DFT results

r²SCAN gives the 99Ru Mössbauer spectrum of Na3Li2RuO6 [C2/m] an isomer shift against Ru metal (Ru) of 0.54 mm/s, a quadrupole coupling (Ru) of -0.32 mm/s, a field gradient Vzz (Ru) of -4.12 ×10²¹ V/m² and a field gradient's asymmetry (Ru) of 0.73.

r2SCAN+rVV10 predicts that Ce4FeBi2 [I4/mmm] has a site moments (Fe) of -0.24 μB and a site moments (Bi) of -0.03 μB.

r²SCAN gives UTeO6 [P21/c] a mean Bader basin volume (U) of 14.3 Å³, a mean Bader basin volume (Te) of 8.4 Å³ and a mean Bader basin volume (O) of 15.5 Å³.

r²SCAN predicts that Pd5PtAl2 [Pbam] has a nearest neighbours (Pt–Al) of 2.71 Å and a nearest neighbours (Pd–Pd) of 2.73 Å.

r²SCAN gives Ca5Rh2Zn5 [C2/m] an elastic constant (C46) of 4.9 GPa.

r2SCAN+rVV10 predicts that YI2Cl [C2/m] has an electron mass (at 14° from a) of 1.1 m_e, an electron mass (along b) of 1.6 m_e and an electron mass (at 14° from the normal to the ab plane) of 2.5 m_e.

r2SCAN shifted to the HSE06 gap predicts that CaZrTi2O7 [P-1] has a refractive index at 589 nm (at 22° from a) of 2.19, a refractive index at 589 nm (at 52° from b) of 2.21 and a refractive index at 589 nm (at 15° from c) of 2.28.

r2SCAN+rVV10 gives K2CuCrSe4 [Fddd] a resistivity times mean free path along worst axis of 800 ×10⁻¹⁶ Ω m² and a spin polarisation of current of 100 %.

r²SCAN gives V13Rh3 [Amm2] an electrons per atom (filled shells, V 3d) of 4.0, a band centre from the Fermi level (filled shells, V 3d) of -1.66 eV, an electrons per atom (filled shells, Rh 4d) of 8.2 and a band centre from the Fermi level (filled shells, Rh 4d) of -3.69 eV.

r²SCAN predicts that Zr2CoRu [Fm-3m] has a magnetisation of 0.19 T and a spin polarisation at Fermi level of 56 %.

r²SCAN predicts that Sr3Pd20Si6 [Fm-3m] has a states at the Fermi level of 0.35 per eV per atom.

r2SCAN shifted to the HSE06 gap gives LiAgP2S6 [C2/c] an onset of direct absorption at 1 per μm of 2.93 eV, a computed onset above band gap of 0.23 eV, an onset of direct absorption at 10 per μm of 3.13 eV, a direct absorption at 589 nm of 0.00 per μm and an efficiency of an ideal solar cell 0.5 μm thick by direct absorption of 5.1 %.

r²SCAN gives MgPd2As [Pnma] a unscreened plasma energy of free electrons of 2.84 eV, a least unscreened plasma energy over polarisations of 2.16 eV, a lowest plasmon of 16.04 eV, a sunlight absorbed by an opaque piece of 48 %, a daylight through a 10 nm film of 31 % and a width of hyperbolic range of 0.00 eV.

r2SCAN+rVV10 gives Cs6H2Br3F [C2/m] a nearest neighbours (Cs–F) of 3.04 Å, a nearest neighbours (Cs–H) of 3.17 Å and a nearest neighbours (Cs–Br) of 3.53 Å.

r2SCAN+rVV10 predicts that C7H4FO5PZn2 [P2_1/c] has a mean electron mass of 11.00 m_e.

r2SCAN shifted to the HSE06 gap predicts that LiPaPN [P4/nmm] has a refractive index at long wavelengths of 3.84, an electronic permittivity of 14.7, a refractive index at 589 nm of 4.64, a birefringence at long wavelengths of 0.466, a birefringence at 589 nm of 0.141 and an onset of direct absorption at 1 per μm of 0.81 eV.

r2SCAN+rVV10 predicts that C11H15LaO10 [P-1] has an energy of formation of -0.87 eV/atom.

r2SCAN+rVV10 gives Rb3FeS3 [P2_1/c] an electron density of states mass of 12 m_e, an effective density of conduction states at 300 K of 9.8e+20 per cm³, a distance to the next conduction band of its spin of 0.00 eV, a hole mass of 17 m_e, a hole density of states mass of 10 m_e and an effective density of valence states at 300 K of 8.1e+20 per cm³.

r²SCAN predicts that Fe2ZrGa [Pmma] has a states at the Fermi level of 0.57 per eV per atom.

r²SCAN gives ScSe2 [C2/m] a mean Bader basin volume (Sc) of 10.9 Å³ and a mean Bader basin volume (Se) of 31.3 Å³.

r2SCAN+U gives potassium hypochromate (K3CrO4) [Fmm2] a bulk modulus of 36 GPa.

r²SCAN predicts that LuNi4P2 [P42/mnm] has a shear modulus of 84.3 GPa, a Young's modulus of 220 GPa, a Poisson ratio of 0.31, a density of 9.04 g/cm³, a hydrostatic bulk modulus of 188 GPa and a universal anisotropy index of 0.20.

r²SCAN gives U4Al7Si5 [I4/mmm] an energy of formation of -0.32 eV/atom.

r²SCAN predicts that NaPuO(PO4) [C2/c] has an energy of formation of -2.83 eV/atom.

r²SCAN predicts that ThPtAl [P-62m] has a width of hyperbolic range of 0.00 eV and a mean interband ε2 from 800 to 2500 nm of 32.

r2SCAN+rVV10 predicts that Ca2SnBr6 [R-3m] has an electron density of states mass of 0.76 m_e, an effective density of conduction states at 300 K of 1.7e+19 per cm³, a distance to the next conduction band of 1.32 eV, a hole mass of 3.0 m_e, a hole density of states mass of 8.8 m_e and an effective density of valence states at 300 K of 6.6e+20 per cm³.

r2SCAN + SOC gives AcAl2CrO6 [C2/c] a magnetic anisotropy constant of 0.048 MJ/m³, a magnetic anisotropy energy of 0.037 meV per magnetic atom and a spin magnetisation of 0.29 T.

r2SCAN+rVV10 predicts that ordered K2.5Na0.5P [P6_3/mmc] has an electrons per atom (filled shells, K 3p) of 6.0, a band centre from the valence band top (filled shells, K 3p) of -14.60 eV, an electrons per atom (filled shells, P 3p) of 4.7 and a band centre from the valence band top (filled shells, P 3p) of -0.36 eV.

r²SCAN gives ThIrIn5 [P4/mmm] a volume of 23.9 Å³/atom.

r2SCAN+rVV10 gives CsCdRuBr6 [C2] an energy of formation of -0.95 eV/atom.

r2SCAN+U predicts that Ca3CoScO6 [R-3c] has a hole mass (in the ab plane) of 3.1 m_e and a hole mass (along c) of 2.8 m_e.

r2SCAN+rVV10 gives C16H17ClO [P-1] an electrons per atom (filled shells, C 2p) of 2.9, a band centre from the valence band top (filled shells, C 2p) of -4.94 eV, an electrons per atom (filled shells, H 1s) of 0.7, a band centre from the valence band top (filled shells, H 1s) of -5.39 eV, an electrons per atom (filled shells, O 2p) of 4.6 and a band centre from the valence band top (filled shells, O 2p) of -3.62 eV.